Calculated properties

one boron atom introduced into the amorphous WSi2 structure, in one cell, at the most stable site, with nearby atoms Si 1.99, Si 2.03, Si 2.04, Si 2.14, W 2.27, W 2.29 Å away / r²SCAN (remark: a learned potential made the glass) / vibrational frequency of B in the fixed host (lowest of three modes) 461 cm⁻¹ / vibrational frequency of B in the fixed host (middle of three modes) 637 cm⁻¹ / vibrational frequency of B in the fixed host (highest of three modes) 698 cm⁻¹